Simulation summary

crystal; space group; theory; volume [Å³/atom]
ScGe2SbTe5; P3m1; DFT-LDA; 27.2